Simulation summary

ordered W0.5Mo0.5S1.5Se0.5, two-dimensional structure, -1% uniaxial strain in its plane, at right angles to a shortest lattice vector
functional: DFT-HSE06
lateral strain ε_lat (in-plane): 0.233 %